| Compound | Symmetry | Functional | Result |
|---|---|---|---|
| trigonal EuIr$_{2}$P$_{2}$ | P3$_{2}$21 | HSE06 | calculated band gap 0.70 eV |
| orthorhombic (NH$_{4}$)(N$_{3}$) | Pmna | r2SCAN+rVV10 | Bader partial charge averaged over N sites -0.50 e; Bader partial charge averaged over H sites 0.50 e |
| tetragonal Cs$_{2}$GaF$_{5}$ | P4/mmm | r2SCAN shifted to the HSE06 gap | n(0) 1.44; high-frequency dielectric constant ε$_{∞}$ 2.08; RI at 589 nm 1.45; birefringence Δn at long wavelengths 0.004; double refraction for 589 nm light 0.005; Abbe number 89 |
| orthorhombic ordered ZrGa$_{0.75}$Al$_{0.25}$ | Pmm2 | r2SCAN | NN Ga–Al separation 2.52 Å; shortest Ga–Ga bond length 2.53 Å; NN Zr–Ga separation 2.82 Å |
| monoclinic V$_{2}$P$_{2}$O$_{7}$ | C2/m | HSE06 | largest sphere-integrated V moment magnitude 2.27 μB |
| Au3InTiTe4 | P-43m | r2SCAN+rVV10 | NN Ti–Te separation 2.64 Å; NN Au–Te separation 2.77 Å; NN In–Te separation 3.02 Å |
| cubic K$_{2}$NpHfO$_{6}$ | Fm$\bar{3}$m | r2SCAN shifted to the HSE06 gap | direct-transition absorption onset at α = 10 × 10⁴ cm⁻¹ 4.33 eV; direct contribution to the absorption coefficient at 589 nm 0.00 per μm; ideal solar cell efficiency for a 0.5 μm thick absorber with direct absorption only 0.0 % |
| Y4ZnIn | P4/mmm | r2SCAN | V/N 27.8 Å³ per atom |